crystal	symmetry	case	theory	remark	result
monoclinic HfO2	P2_1/c, monoclinic	Si–O complex (Si_Hf–O_i), charge +1, spin 1/2, about C1 symmetry, nucleus: O with 3 Hf at 2.04 to 2.10 Å, 2.51 Å from the atom with the most spin	r²SCAN on HSE06 geometries	in a test radical the isotropic part was over 25% off the all-electron value	isotropic ¹⁷O HFCC -4.85 MHz; anisotropic ¹⁷O hyperfine coupling constant b (A∥ = a + 2b) -5.25 MHz
the gas-phase reaction Sc(N(CH3)2)3 → Sc(N(CH3)2)2 + N(CH3)2	-	-	optB88-vdW//PBE0-D3(BJ)	not checked against measurements	ΔH_298K of reaction 343.0 kJ mol⁻¹
dissociative ionization of gaseous WO2(NH2)2 to WO2(NH2)⁺ + NH2 + 2e⁻ by electron impact	-	-	B2GP-PLYP-D3(BJ)//ωB97X-D3(BJ)	not checked against measurements	0 K thermochemical threshold energy 12.82 eV
strontium-doped HfO2 in the polar Pca2_1 phase, Sr on 6.25% of cation sites with compensating V_O on 3.12% of O sites	-	(111) thin film under -2% biaxial strain, one quasirandom Hf30Sr2O62 supercell	r²SCAN+rVV10	not checked against measurements	theoretical band gap Eg (counting any defect levels) 4.3 eV
anatase TiO2 with 1 Mg for Ti and 1 W for Ti in 8 formula units	-	lowest arrangement found, stress-free, space group P-42m, the ideal anatase cell's axes a ≤ b	DFT-PBEsol	the same calculation in PBEsol on the r2SCAN+rVV10 structure missed its lab check	ε∞ along a 6.21; optical dielectric constant along the b axis 6.21; cc component of the high-frequency dielectric tensor ε∞ 5.76
Ni-decorated (11-22)[1-100] symmetric tilt grain boundary in hcp Ru	-	substitutional (Ru replaced), solute loading 1.06 atoms per nm²	LAK + Landauer transport	the same calculation in r2SCAN missed its lab check on pure metals' clean boundaries; may not be converged	additional specific resistance due to the solute 0.034 fΩ m²; area-specific resistance 0.427 fΩ m²; average probability of electron reflection 41.9 %; Landauer G/A 0.9799 ×10¹⁵ S/m²
gaseous Cu(hfac)(NMe3)	-	hfac: hexafluoroacetylacetonato	PBE0-D3(BJ)	-	permanent dipole moment 6.96 D; HOMO energy, E_HOMO -5.93 eV; theoretical frontier orbital energy gap 3.99 eV; E_ZPVE 500.0 kJ mol⁻¹; standard molar entropy at 298 K 601 J/(mol K); calculated harmonic wavenumber of the strongest IR absorption band 1184 cm⁻¹
O(2×1)/Mo(110) with threefold-hollow adsorption at θ_O = 0.5	-	N atom (in C8H24N4Ta; bonded to 2 C and Ta, and to Mo of the surface) of reacted Ta(NMe2)5 (split into C8H24N4Ta (on Mo and O) and C2H6N (on Mo)), θ = 0.89 nm⁻²	r²SCAN on r²SCAN+rVV10 geometries	other products may be lower	ground-state partial charge on N from Bader analysis -1.24 e; Bader charge on N in the core-hole state, including the charge of the hole -1.19 e; Bader electrons gained by the adsorbate upon core-hole creation (overestimates the charge transfer) 0.54
bare TiN(100)	-	(1-ethyl-1,4-cyclohexadiene)(ethylbenzene)ruthenium adsorbed on a full inhibitor layer of trimethoxy(propyl)silane (bound by Si(nPr)(OMe)3 → SiC5H13O2* + CH3O*; 1.7 per nm²), 1.78 nm² cell, gas at 10 Pa	transition-state theory on r²SCAN+rVV10	not checked against measurements; its electronic state is in doubt; with estimated vibrations	log10 of the fractional coverage of physisorbed or chemisorbed intact molecules in equilibrium with the gas at 250 °C, not counting reactions -9.4
OH-terminated amorphous SiO2 (4.1 OH nm⁻²)	-	(cyclopentadienyl)tris(dimethylamido)hafnium adsorbed on a full inhibitor layer of methanesulfonic acid (bound by MeSO3H + OH* → CH3SO3* + H2O; 3.4 per nm²), 1.45 nm² periodic slab model	rev-vdW-DF2//r²SCAN+rVV10	not checked against measurements; one patch of a glass that a learned potential made; the slab has a lower form	energy of molecular adsorption, with negative values meaning bound -0.68 eV
gaseous SnBr3I	-	name: tribromoiodotin	ωB97M-V//ωB97X-D3(BJ)	-	Br 4p contribution to the orbital occupied by the extra electron at the optimized anion geometry 33 %; Sn 5s contribution to the orbital occupied by the extra electron at the optimized anion geometry 32 %; I 5p contribution to the orbital occupied by the extra electron at the optimized anion geometry 26 %; Sn 5p contribution to the orbital occupied by the extra electron at the optimized anion geometry 6 %; root-mean-square (RMS) radius of the orbital occupied by the extra electron in the geometry-optimized anion 2.7 Å
clean NiAl(110)	-	surface Ni atom (bonded to H, 6 Al and 4 Ni, and to Si of the adsorbate; level with the adsorbate-free surface's top heavy atom; one of 2 alike) beside intact adsorbed SiH3(NiPr2), θ = 1.08 nm⁻²	r²SCAN on r²SCAN+rVV10 geometries	partly dissociated, with a bond stretched by over 18%	ground-state partial charge on Ni from Bader analysis -1.34 e; Bader charge on Ni in the core-hole state, including the charge of the hole -0.56 e; range of initial-state Ni 2p3/2 core-level shifts among like atoms (max − min) 0.11 eV
OH-terminated amorphous TiO2 (4.1 OH nm⁻²)	-	reaction OH* + Hacac → acac* + H2O (Hacac = acetylacetone (enol)), 1.46 nm² periodic slab model	r²SCAN+rVV10	one patch of a glass that a learned potential made	dTS(H–O) of the bond formed in the reaction 1.31 Å; dTS(Ti–O) of the bond formed in the reaction 2.32 Å; dTS(O–H) of the bond cleaved in the reaction 1.11 Å; dTS(Ti–O) of the bond cleaved in the reaction 1.94 Å; lower bound on the imaginary frequency of the transition state 100 cm⁻¹
substitutional C on one Si site 1.5 Å below the Si-terminated CoSi2(111) surface	-	-	RPBE on rescaled rev-vdW-DF2 geometries	the same calculation in rev-vdW-DF2 missed its lab check on pure metals; the thin clean slab is slightly more stable with its upper planes slid; a whole plane shifted sideways, so it may depend on the slab's size; reference state: a whole plane shifted sideways, so it may depend on the slab's size	seg. energy (ref. like site at depth 6.1 Å, negative favors this site) -0.08 eV
amorphous In-Ga-Zn-O (In:Ga:Zn = 1:3:2)	-	Zn atom (bonded to 4 O; 3.76 Å from the defect) at an O vacancy (charge +2; the missing O was bonded to 1 Ga and 2 Zn; nearest metals Zn at 2.4 Å, Zn at 2.6 Å, Ga at 2.8 Å, Ga at 3.4 Å and Ga at 3.4 Å)	DFT (r2SCAN)	not checked against measurements; a learned potential made the glass; without the cell's charged background, about 0.2 eV higher per unit of positive charge; with the core hole its sign may differ	Zn 1s binding energy shift in the initial-state approximation, relative to the Zn mean in the pristine film 0.10 eV; initial-state chemical shift of the Zn 1s XPS binding energy from the same atom's defect-free value -0.06 eV
thermally activated atomic layer deposition of TiSi2 on (111)-oriented, silicon-terminated C54-TiSi2 via consecutive TiCl4, Si2Cl6 and H2 exposures	-	doses: 10 Pa for 2 s then 100 Pa for 10 s then 100 Pa for 10 s, with 5 s purges	a mean-field microkinetic model on RPBE//rev-vdW-DF2 (worse than guessing on published processes)	this model missed its lab check; saturation is unsure, as dense layers rebuild the surface; no growth of TiSi2; that may be false, as this functional puts deposition too far uphill	net Si atom uptake per ALD cycle at 400 °C 0.00 atoms/nm²; net Ti atom uptake per ALD cycle at 400 °C 0.00 atoms/nm²